Formula & Symmetry & Method & Density of states at the Fermi level [per eV per atom] \\
\hline
Au1 Ca2 Pt3 Si4 & P4̄m2, #115 & r2SCAN meta-GGA & 0.36 \\
Hg3 S2 Se1 & Cmc2₁, #36 & r2SCAN+rVV10 & 0.004 \\
Mg1 Ni1 Sn3 & Cmmm, #65 & r2SCAN meta-GGA & 0.33 \\
Rh5 Sn1 & Cmmm, #65 & r2SCAN meta-GGA & 1.13 \\
Ba1 Ga2 Mg1 Rh1 & P4/mmm, #123 & r2SCAN meta-GGA & 0.52 \\
Ag1 Al1 La1 Mg1 & F4̄3m, #216 & r2SCAN meta-GGA & 0.40 \\
Au4 Ca1 Mg2 Zn1 & R3̄m, #166 & r2SCAN meta-GGA & 0.29 \\
Ca2 Ga2 Sn1 & Cmmm, #65 & r2SCAN meta-GGA & 0.40 \\
As3 Ni4 Rb1 & P4/mmm, #123 & r2SCAN meta-GGA & 0.61 \\
Pd2 Rh1 Y6 & P2₁/c, #14 & r2SCAN meta-GGA & 0.78 \\
Ca1 Pt1 Y1 & C2/m, #12 & r2SCAN meta-GGA & 0.90 \\
Ba1 Cu3 Rh2 & Cmcm, #63 & r2SCAN meta-GGA & 0.48 \\
Sc5Ag3 & P63/mcm & r2SCAN meta-GGA & 1.31 \\
Mg1 Ni6 P4 & P6̄m2, #187 & r2SCAN meta-GGA & 0.47 \\
Hf3VP4 & P3m1 & r2SCAN meta-GGA & 0.26 \\
Pd2 Rh1 Zr3 & Cmmm, #65 & r2SCAN meta-GGA & 0.98 \\